Simulation summary

GaSe, atomically thin sheet, two layers, turned 180°, Se over Ga by vdW-DF-cx -> conduction band minimum below the vacuum level 3.94 eV
GaInSTe, atomically thin sheet, two layers, turned 180°, S over Ga by r2SCAN+D3(BJ)-ATM (remark: doubtful) -> conduction band minimum below the vacuum level 3.50 eV
WS2, atomically thin sheet, two layers, turned 180°, S over W by DFT (LDA) -> conduction band minimum below the vacuum level 4.17 eV
In2S3, atomically thin sheet, two layers, parallel, S over a deeper S by PBE+D3(BJ) -> conduction band minimum below the vacuum level 5.84 eV
MoSe2, atomically thin sheet, two layers, turned 180°, Se over a hollow by HSE06@PBE -> conduction band minimum below the vacuum level 3.55 eV
CdBr2, atomically thin sheet, two layers, turned 180°, Br over Br by PBE+D3(BJ) -> conduction band minimum below the vacuum level 4.07 eV
GaS, atomically thin sheet, two layers, turned 180°, S over Ga by vdW-DF-cx -> conduction band minimum below the vacuum level 3.99 eV
InGaS2, sheet, two layers, turned 180°, S over Ga by DFT (LDA) (remark: doubtful) -> conduction band minimum below the vacuum level 4.61 eV
MoTe2, sheet by DFT-HSE06 -> conduction band minimum below the vacuum level 3.57 eV
WSSe, sheet by PBE+D3(BJ) (remark: doubtful) -> conduction band minimum below the vacuum level 3.24 eV
NiSO, atomically thin sheet by DFT (LDA) (remark: doubtful) -> conduction band minimum below the vacuum level 5.47 eV
BiSbTe3, atomically thin sheet, two layers, parallel, Te over Te by PBE+D3(BJ) (remark: doubtful) -> conduction band minimum below the vacuum level 4.30 eV
GeSe, atomically thin sheet by DFT-r2SCAN (remark: doubtful) -> conduction band minimum below the vacuum level 3.70 eV
ZrS2, sheet, two layers, parallel, S over a deeper S by DFT-r2SCAN -> conduction band minimum below the vacuum level 5.37 eV
InS, sheet by optB88-vdW -> conduction band minimum below the vacuum level 4.93 eV
SnO2, sheet, two layers, turned 180°, O over Sn by r2SCAN+D3(BJ) (remark: doubtful) -> conduction band minimum below the vacuum level 5.80 eV
GaTe, atomically thin sheet, two layers, turned 180°, Te over a hollow by r2SCAN+rVV10 -> conduction band minimum below the vacuum level 3.91 eV
ZrAsBr, atomically thin sheet, two layers, parallel, As over As by PBE+D3(BJ) (remark: doubtful) -> conduction band minimum below the vacuum level 3.60 eV
BiSbSe3, sheet by DFT-HSE06 (remark: doubtful) -> conduction band minimum below the vacuum level 4.81 eV
Sb2Se2Te, atomically thin sheet, two layers, turned 180°, Se over Se by DFT-HSE06 -> conduction band minimum below the vacuum level 4.59 eV
InSbSeTe2, atomically thin sheet, two layers, turned 180°, Te over Se by DFT-r2SCAN (remark: doubtful) -> conduction band minimum below the vacuum level 5.35 eV
MoS2, atomically thin sheet by r2SCAN+rVV10 -> conduction band minimum below the vacuum level 4.23 eV
WSeTe, atomically thin sheet, two layers, turned 180°, Te over Se by PBE+D3(BJ) (remark: doubtful) -> conduction band minimum below the vacuum level 4.42 eV
SnS2, atomically thin sheet, two layers, parallel, S over S by PBE+D3(BJ) -> conduction band minimum below the vacuum level 5.23 eV
InTe, atomically thin sheet by PBE+D3 -> conduction band minimum below the vacuum level 3.83 eV
WSe2, atomically thin sheet, two layers, turned 180°, Se over W by rev-vdW-DF2 -> conduction band minimum below the vacuum level 3.90 eV
Y2Te2Se, sheet, two layers, parallel, Te over Te by DFT (LDA) -> conduction band minimum below the vacuum level 5.27 eV
GeSb2STe3, atomically thin sheet by HSEsol (remark: doubtful) -> conduction band minimum below the vacuum level 4.31 eV
CdCl2, atomically thin sheet, two layers, parallel, Cl over Cd by DFT (LDA) -> conduction band minimum below the vacuum level 4.32 eV
BiSbSeTe2, atomically thin sheet, two layers, parallel, Te over Sb by PBE+D3(BJ) (remark: doubtful) -> conduction band minimum below the vacuum level 4.37 eV
BiSbSTe2, atomically thin sheet, two layers, parallel, Te over S by r2SCAN+rVV10 (remark: doubtful) -> conduction band minimum below the vacuum level 5.70 eV
ZrSSe, atomically thin sheet, two layers, parallel, Se over Zr by DFT-HSE06 (remark: doubtful) -> conduction band minimum below the vacuum level 5.00 eV